Computed values

Sc-Rh-In compound Sc₄RhIn₃ (P4/mmm) by r²SCAN (remark: metallic, and in good metals electrons carry most of the heat) => bulk over shear modulus 2.04, longitudinal sound speed 4.67 km/s, transverse sound speed 2.54 km/s, mean sound speed 2.84 km/s, Debye temperature 306 K, minimum lattice thermal conductivity 0.71 W/(m K)